* V2MoP12 (C2/c): DFT-PBE magnetic moment 0.00 μB/atom
* CSi$_2$ (Imma): PBE+SOC DOS near E$_F$ (about ±0.2 eV) 0.162 states/eV per atom
* Pb$_3$ZnO$_4$ (Cm): rev-vdW-DF2 ⟨d⟩ from the Pb site to its 4 NNs 2.326 Å
* Sn$_2$GePb$_5$ (P3m1), uniaxial strain ∥ [0001]: -0.75%: PET-OMat-S (machine-learned potential) volume 39.1 Å³ per atom